added nitrogen atom in amorphous Ta50N32O18, averaged over structural models by r²SCAN on a learned potential's geometries (remark: an unconverged hop may be higher; exchange with the host's own atoms wasn't searched, and may be easier; a learned potential made the glass) -> average hopping distance along the lowest-barrier endless path 1.4 angstrom
added sulfur atom in amorphous Ti42Si8N50, averaged over structural models by r²SCAN on a learned potential's geometries (remark: a learned potential made the glass) -> average hopping distance along the lowest-barrier endless path 1.5 angstrom